DFT results

Co2NiZn8 in Immm was studied in DFT-r2SCAN, where its states at the Fermi level equals 0.26 per eV per atom.
monoclinic BaMo2TeO9 was studied in DFT-r2SCAN, where its shear modulus equals 30.0 GPa, its Young's modulus equals 76.5 GPa, its Poisson ratio equals 0.28, its density equals 5.41 g/cm³, its hydrostatic bulk modulus equals 55.5 GPa and its universal anisotropy index equals 0.23.